In5ZnSe8 (F-43m) / r2SCAN+rVV10 / imaginary part of the interband dielectric function at 0.5 eV: 6.4 / imaginary part of the interband dielectric function at 0.75 eV: 0.26 / imaginary part of the interband dielectric function at 1 eV: 0.30 / imaginary part of the interband dielectric function at 1.25 eV: 0.00 / imaginary part of the interband dielectric function at 1.5 eV: 0.00 / imaginary part of the interband dielectric function at 2 eV: 0.60
Ni2Ca2Ge3 (Cmcm) / r²SCAN / imaginary part of the interband dielectric function at 3 eV: 14 / imaginary part of the interband dielectric function at 5 eV: 9.0
RhMgBa (P4/nmm) / r²SCAN / imaginary part of the interband dielectric function at 0.5 eV: 40 / imaginary part of the interband dielectric function at 0.75 eV: 19 / imaginary part of the interband dielectric function at 1 eV: 18 / imaginary part of the interband dielectric function at 1.25 eV: 18 / imaginary part of the interband dielectric function at 1.5 eV: 19 / imaginary part of the interband dielectric function at 2 eV: 18
Al6NiSi2 (P-62m) / r²SCAN / imaginary part of the interband dielectric function at 0.5 eV: 56 / imaginary part of the interband dielectric function at 0.75 eV: 60 / imaginary part of the interband dielectric function at 1 eV: 48 / imaginary part of the interband dielectric function at 1.25 eV: 42 / imaginary part of the interband dielectric function at 1.5 eV: 49 / imaginary part of the interband dielectric function at 2 eV: 46
AuPt12Sb3 (P4/mmm) / r²SCAN / imaginary part of the interband dielectric function at 0.5 eV: 34 / imaginary part of the interband dielectric function at 0.75 eV: 40 / imaginary part of the interband dielectric function at 1 eV: 42 / imaginary part of the interband dielectric function at 1.25 eV: 32 / imaginary part of the interband dielectric function at 1.5 eV: 36 / imaginary part of the interband dielectric function at 2 eV: 31
Ir8Rh2V (C2/m) / r²SCAN / imaginary part of the interband dielectric function at 3 eV: 21 / imaginary part of the interband dielectric function at 5 eV: 7.0
ZnPt2Mg2 (Immm) / r²SCAN / imaginary part of the interband dielectric function at 0.5 eV: 14 / imaginary part of the interband dielectric function at 0.75 eV: 11 / imaginary part of the interband dielectric function at 1 eV: 18 / imaginary part of the interband dielectric function at 1.25 eV: 12 / imaginary part of the interband dielectric function at 1.5 eV: 7.1 / imaginary part of the interband dielectric function at 2 eV: 8.8
Ir5MgSc4 (P4/mmm) / r²SCAN / imaginary part of the interband dielectric function at 0.5 eV: 49 / imaginary part of the interband dielectric function at 0.75 eV: 53 / imaginary part of the interband dielectric function at 1 eV: 59 / imaginary part of the interband dielectric function at 1.25 eV: 34 / imaginary part of the interband dielectric function at 1.5 eV: 25 / imaginary part of the interband dielectric function at 2 eV: 13
AuMo2Hf3 (P4/mmm) / r²SCAN / imaginary part of the interband dielectric function at 3 eV: 18 / imaginary part of the interband dielectric function at 5 eV: 11
Al2Ac (P6/mmm) / r²SCAN / imaginary part of the interband dielectric function at 3 eV: 17 / imaginary part of the interband dielectric function at 5 eV: 5.4
AlIrLa (Pbcm) / r²SCAN / imaginary part of the interband dielectric function at 0.5 eV: 35 / imaginary part of the interband dielectric function at 0.75 eV: 26 / imaginary part of the interband dielectric function at 1 eV: 20 / imaginary part of the interband dielectric function at 1.25 eV: 23 / imaginary part of the interband dielectric function at 1.5 eV: 23 / imaginary part of the interband dielectric function at 2 eV: 25
In5Ir2Sc4 (P2/m) / r²SCAN / imaginary part of the interband dielectric function at 0.5 eV: 105 / imaginary part of the interband dielectric function at 0.75 eV: 54 / imaginary part of the interband dielectric function at 1 eV: 34 / imaginary part of the interband dielectric function at 1.25 eV: 25 / imaginary part of the interband dielectric function at 1.5 eV: 23 / imaginary part of the interband dielectric function at 2 eV: 16
AgSr2Ge2Si (Fmmm) / r²SCAN / imaginary part of the interband dielectric function at 0.5 eV: 12 / imaginary part of the interband dielectric function at 0.75 eV: 18 / imaginary part of the interband dielectric function at 1 eV: 16 / imaginary part of the interband dielectric function at 1.25 eV: 11 / imaginary part of the interband dielectric function at 1.5 eV: 9.9 / imaginary part of the interband dielectric function at 2 eV: 16
La2RhGe2 (C2/m) / r²SCAN / imaginary part of the interband dielectric function at 0.5 eV: 38 / imaginary part of the interband dielectric function at 0.75 eV: 32 / imaginary part of the interband dielectric function at 1 eV: 24 / imaginary part of the interband dielectric function at 1.25 eV: 21 / imaginary part of the interband dielectric function at 1.5 eV: 20 / imaginary part of the interband dielectric function at 2 eV: 16
Au4ScCa (P4/mmm) / r²SCAN / imaginary part of the interband dielectric function at 0.5 eV: 16 / imaginary part of the interband dielectric function at 0.75 eV: 17 / imaginary part of the interband dielectric function at 1 eV: 16 / imaginary part of the interband dielectric function at 1.25 eV: 17 / imaginary part of the interband dielectric function at 1.5 eV: 21 / imaginary part of the interband dielectric function at 2 eV: 14
Zn2Cu4MgSc (P4/mmm) / r²SCAN / imaginary part of the interband dielectric function at 0.5 eV: 82 / imaginary part of the interband dielectric function at 0.75 eV: 44 / imaginary part of the interband dielectric function at 1 eV: 32 / imaginary part of the interband dielectric function at 1.25 eV: 33 / imaginary part of the interband dielectric function at 1.5 eV: 20 / imaginary part of the interband dielectric function at 2 eV: 11